amorphous InGaZnO4 cooled from the melt at 3 K/ps, 14 O atoms (those within 4 Å of the defect) at an O vacancy (charge +2; the missing O was bonded to 1 In and 1 Ga; nearest metals In at 2.3 Å, Zn at 2.9 Å, Ga at 3.1 Å, In at 3.2 Å and In at 3.3 Å) | r2SCAN meta-GGA (remark: not checked against measurements; a learned potential made the glass; includes a lasting rearrangement of the glass; without the cell's charged background, about 0.2 eV higher per unit of positive charge) | mean initial-state chemical shift in O 1s binding energy with respect to the same sites in the defect-free host 0.19 eV
reaction Ru(C2H5)Cp(CO)2* + O* → Ru(C2H5)Cp(CO)* + CO2* on Ru(10-11) | harmonic transition-state theory on rev-vdW-DF2 (remark: this method missed its lab check on barriers; the saddle is only one stage's, and another may be higher; the barrier may be far too high, as the path may not begin at the reactant's lowest pose; DFT didn't follow the whole path) | log10 of the site-normalized forward rate constant in s⁻¹ at unit coverages, 200 °C -5.2 | log10 of the site-normalized forward rate constant in s⁻¹ at unit coverages, 300 °C -2.0 | log10 of the site-normalized forward rate constant in s⁻¹ at unit coverages, 400 °C 0.2
Al2O3(1-102) (α phase, hydroxylated, terminal OH: 4.1 nm⁻², bridging OH: 4.1 nm⁻²), surface Al atom (bonded to 5 O, and to O of the adsorbate; 1.6 Å below the adsorbate-free surface's top heavy atom) beside intact adsorbed acetylacetone (enol), 0.82 nm⁻² coverage | r2SCAN on r2SCAN+rVV10 geometries (remark: at best metastable, as a reacted form is lower) | Al Bader charge (ground state) 2.52 e | QTAIM charge of Al in the presence of the core hole, including the hole's charge 2.98 e
initial intermediate in aqueous-phase Ge–Si bond breaking by OH⁻ in the Ge(SiH3)(OH)2–SiH3 cluster model of SiGe, no further explicit waters, etchant at 1 mol/L, associative path; at this point: adduct | B3LYP-D4/C-PCM | germanium–silicon separation along the bond to the leaving group 2.405 angstrom